DFT results

formula, space group, method, result
LaTc₄Ge₂, Cmmm, r2SCAN, bulk modulus 153 GPa
In4TeSe5, Imma, r²SCAN+rVV10, density 5.87 g/cm³; energy above competing phases 8 meV/atom; cohesive energy 3.28 eV/atom